Calculations on titanium aluminide (P4/mmm) (L10 structure, in tension along [100], other stresses relaxed) with r2SCAN meta-GGA yield a Young's modulus (at small strain) of 132 GPa.
Calculations on titanium trialuminide (I4/mmm) (D022 structure, in tension along [100], other stresses relaxed) with r2SCAN meta-GGA yield a Young's modulus (at small strain) of 167 GPa.